{"formula": "Co₂Hf₃Ge₄", "sg": "C2/m", "xc": "DFT-LDA", "remark": "doubtful: it includes the strain energy of another functional's geometry", "formation energy per atom [eV atom⁻¹]": -0.61}
{"formula": "CuBiSF₂", "sg": "Cmcm", "xc": "PET-MAD-S 1.6 (machine-learned potential)", "formation energy per atom [eV atom⁻¹]": -1.48}
{"formula": "Na2MgIrO4", "sg": "P2/m", "xc": "DFT (PBEsol)", "formation energy per atom [eV atom⁻¹]": -1.62}
{"formula": "ordered Mg₀.₈Zn₀.₂Ag", "sg": "P4/mmm", "xc": "PET-OMat-S (machine-learned potential)", "formation energy per atom [eV atom⁻¹]": -0.21}
{"formula": "Fe8Si7Ge", "sg": "R3", "xc": "r2SCAN meta-GGA", "formation energy per atom [eV atom⁻¹]": -0.20}
{"formula": "Hf₂Ni", "sg": "I4/mcm", "xc": "DFT-LDA", "remark": "doubtful: it includes the strain energy of another functional's geometry", "formation energy per atom [eV atom⁻¹]": -0.35}
{"formula": "FeCo₄", "sg": "I4/m", "xc": "HSE06 hybrid DFT", "remark": "doubtful: it includes the strain energy of another functional's geometry", "formation energy per atom [eV atom⁻¹]": -0.29}
{"formula": "Y2SiS", "sg": "I41/amd", "xc": "DFT (PBEsol)", "formation energy per atom [eV atom⁻¹]": -1.50}
{"formula": "Ga₃AlBAs₅", "sg": "Cm", "xc": "DFT (PBEsol)", "formation energy per atom [eV atom⁻¹]": -0.20}
{"formula": "Rb₂Li₂Zn₂TeS₃", "sg": "C2", "xc": "DFT (PBEsol)", "remark": "doubtful: it relaxed to a cell whose proportions differ from the given one's by over 8%", "formation energy per atom [eV atom⁻¹]": -1.05}
{"formula": "Pd₃NiSb₈", "sg": "R3̄", "xc": "DFT-LDA", "remark": "doubtful: it includes the strain energy of another functional's geometry", "formation energy per atom [eV atom⁻¹]": -0.33}
{"formula": "TaMn₂S₆", "sg": "C2/m", "xc": "r2SCAN+rVV10", "formation energy per atom [eV atom⁻¹]": -1.00}
{"formula": "Ta₅Mo₄Pt", "sg": "P4/mmm", "xc": "r2SCAN meta-GGA", "formation energy per atom [eV atom⁻¹]": -0.28}
{"formula": "In₅Sn₃", "sg": "P4/mmm", "xc": "AM05", "remark": "doubtful: it includes the strain energy of another functional's geometry", "formation energy per atom [eV atom⁻¹]": 0.00}
{"formula": "CoTeS", "sg": "P3m1", "case": "sheet, 1 layer", "xc": "DFT-LDA", "remark": "doubtful: it includes the strain energy of another functional's geometry", "formation energy per atom [eV atom⁻¹]": -0.28}
{"formula": "InAlTe3", "sg": "R3m", "case": "sheet, 1 layer", "xc": "r2SCAN meta-GGA", "remark": "doubtful: it includes the strain energy of another functional's geometry", "formation energy per atom [eV atom⁻¹]": -0.37}
{"formula": "SrCaCo₄GaB₃", "sg": "C2", "xc": "AM05", "remark": "doubtful: it includes the strain energy of another functional's geometry", "formation energy per atom [eV atom⁻¹]": -0.22}
{"formula": "Sc₂Pd₂Pb", "sg": "P4/mbm", "xc": "SevenNet-0 (machine-learned potential)", "formation energy per atom [eV atom⁻¹]": -0.78}
{"formula": "Pb2CdTe3", "sg": "P-3m1", "xc": "PET-OMat-S (machine-learned potential)", "formation energy per atom [eV atom⁻¹]": -0.37}
{"formula": "LaY₄Se₅", "sg": "R3̄m", "xc": "r2SCAN+D3(BJ)", "formation energy per atom [eV atom⁻¹]": -2.12}
{"formula": "Zr₂MoB₆", "sg": "P6/mmm", "xc": "SG4", "remark": "doubtful: it includes the strain energy of another functional's geometry", "formation energy per atom [eV atom⁻¹]": -0.84}
{"formula": "Ga₂SiSe", "sg": "I4̄2d", "xc": "r2SCAN+rVV10", "formation energy per atom [eV atom⁻¹]": -0.30}
{"formula": "HgZn₂S₃", "sg": "R3m", "xc": "DFT (PBEsol)", "formation energy per atom [eV atom⁻¹]": -0.59}
{"formula": "Mg4AgGa5", "sg": "P4/mmm", "xc": "r2SCAN+SOC", "remark": "doubtful: it includes the strain energy of another functional's geometry", "formation energy per atom [eV atom⁻¹]": -0.09}